Calculated properties

Q: What does r2SCAN+rVV10 give for Pca2_1 ZrO₂:Mg with 3.12% Mg on the cation sublattice and 1.56% compensating plus 3.12% uncompensated V_O on the O sublattice (no applied stress, one SQS realization with cell contents Zr₃₁MgO₆₁)?
A: The Born effective charge Z* of Mg (average) is 2.35 e, the Born effective charge Z* of Zr (average) is 5.24 e and the Born effective charge Z* of O (average) is -2.70 e.